Calculations on Gd2B4O9 in P-1 with DFT (r2SCAN) (remark: the magnetic order is undecided) yield a maximum on-site magnetic moment of 6.88 μ_B, a net magnetization of 0.00 T and a FM stabilisation energy against the most favourable competing order of -1 meV per magnetic atom.